Calculated properties

DFT (r2SCAN) predicts that K (Cmcm) has a smallest potassium–potassium separation d_min of 4.76 Å.
DFT (r2SCAN) gives tetragonal Fe4Au (I4/m) a ΔHf of 0.0 eV per atom.